Calculated properties

According to DLPNO-CCSD(T)/CBS//B3LYP-D4 plus ωB97M-V/SMD solvation, the aqueous reaction with reactants S(O)2(OH)(OOH) and GeH(OH)2(SiH3) and products H2SO4 and GeH(OH)2(OSiH3) (undissociated solutes at 1 mol L⁻¹ in pure water, no explicit solvent molecules) (remark: checked against only a few measurements) has a change in Gibbs energy on reaction at 25 °C of -483.8 kJ mol⁻¹.
According to rev-vdW-DF2, the reaction Si3H8* → SiH3SiHSiH3* + H* on Ru/Si-terminated CsCl-type RuSi(110) precovered with 3.1 PF3 per nm² (0.97 nm² cell) has a Si-H bond length in the transition state (breaking bond) of 2.17 Å, a magnitude of the imaginary vibrational wavenumber at the saddle point, slab kept rigid of 852 cm-1, a net Bader charge on the adsorbate in the activated complex of 0.11 e and an E_ZPE(TS) − E_ZPE(IS) of -0.09 eV.
At the r²SCAN+rVV10 level, scandium- and chlorine-doped tetragonal ZrO2 (space group P42/nmc) with Sc on 6.25% of the cation sites and Cl on 3.12% of the anion sites (relaxed lattice parameters and positions (zero stress), one Zr30Sc2O62Cl2 SQS, no configurational averaging) (remark: the tetragonal cell is distorted, and is tetragonal only on average) shows an ECN of Cl of 3.8 and an average bond distance of Cl to its bonded neighbors of 2.612 Å.
At the rev-vdW-DF2 level, a bilayer of α-In2Se3-type Al2Se3 (fourfold side down) in AbBcA BcCaB stacking (sites lettered from the bottom, anions in capitals) (remark: not checked against measurements; rough, as the gap is nearly or fully closed; sensitive to the choice of valence shells) shows a distance from the top atomic plane of the lower layer to the bottom atomic plane of the upper layer of 3.224 Å.
According to binary-encounter-Bethe (BEB) theory on G0W0 levels//ωB97X-D3(BJ), gaseous W(CO)(PH3) (name: carbonyl(phosphine)tungsten) (remark: not checked against measurements) has an electron-impact total ionization cross section (TICS) at 50 eV of 16.9 Å², an electron-impact total ionization cross section (TICS) at 70 eV of 17.1 Å², an electron-impact total ionization cross section (TICS) at 100 eV of 16.1 Å², an electron-impact total ionization cross section (TICS) at 200 eV of 12.3 Å², an electron-impact total ionization cross section (TICS) at 500 eV of 7.09 Å² and an electron-impact total ionization cross section (TICS) at 1000 eV of 4.26 Å².
According to PBEsol, VSi2 (P6222) (C40 structure, in shear on (0001) along [01-10], other stresses relaxed) has a true shear stress τ at γ = 1.4% of 1.95 GPa, a true shear stress τ at γ = 3.5% of 4.86 GPa, a true shear stress τ at γ = 7% of 9.64 GPa, a true shear stress τ at γ = 10.5% of 14.2 GPa, a true shear stress τ at γ = 14% of 18.4 GPa and a true shear stress τ at γ = 17.5% of 21.7 GPa.
According to r²SCAN on HSE06 geometries, Rh on Si's site in beta-Si3N4 (P63/m) (charge -1, spin 1, about C1 symmetry, nucleus: Si with 4 N at 1.66 to 1.75 Å, 3.11 Å from the atom with the most spin) has a spin-up minus spin-down electron count in the atom's Voronoi cell of 0.015 electrons.
At the LDA level, antipolar orthorhombic (Pbca) HfO2 with Al on 9.38% of the cation sites and P on 9.38% of the cation sites (stress-free, one quasi-random Hf26Al3P3O64 cell) (remark: not checked against measurements) shows an energy above the monoclinic phase of 159.1 meV per formula unit.